Calculated properties

Calculations on As on N's site in wurtzite AlN (space group P63mc) (charge +2, spin 1, about Cs symmetry, nucleus: N with 4 Al at 1.85 to 1.90 Å, 3.02 Å from the atom with the most spin) with HSE06 yield an integrated p spin density inside the atomic PAW sphere of 0.052 electrons.
Calculations on an isolated system of one neutral neon atom and one neutral hafnium atom (most stable electronic state found within the spin-unrestricted approach) with scalar-relativistic CCSD(T) (remark: unlike r2SCAN's) yield a 2M_S at R = 1.6 Å of 2.